Simulation summary

Q: What does r²SCAN give for Zn on the Si site at the (131) twin boundary in C54 TiSi2 (one solute per 0.73 nm² of boundary, lattice parameters ordered a < b < c) (remark: not checked against measurements)?
A: The ΔE_seg for the lowest-energy segregation site, bulk TiSi2 substitutional reference (negative = attractive) is -0.57 eV.